(101) surface of α-cristobalite SiO2 with 4.9 Q³ silanols/nm², band of the antisymmetric Si-O stretch of O bonded to two Si and Y (one mode per cell) at the reacting site before the step Y-O-H* + HfCl4 → Y-O-HfCl3* + HCl (earlier: YCp3 binds at O-H and loses Cp as CpH, then H2O replaces the grafted group's Cp with OH, releasing CpH (twice)), 1.6 nm² cell by rev-vdW-DF2 (remark: one OH had gained or lost an atom beforehand, which the equation doesn't show) → d_avg of the bonds involved in the stretching mode 1.651 Å